Formula  Case  Method  Charge-state transition level (+2/+1) referenced to the VBM [eV]  Charge-state transition level (+2/+1) under the CBM [eV]  Charge-state transition level (+1/0) referenced to the VBM [eV]  Charge-state transition level (+1/0) under the CBM [eV]  Charge-state transition level (0/-1) referenced to the VBM [eV]  Charge-state transition level (0/-1) under the CBM [eV]
palmierite-type barium orthovanadate  O self-interstitial  r2SCAN with HSE06 band edges  0.45  4.93  1.10  4.28  3.19  2.19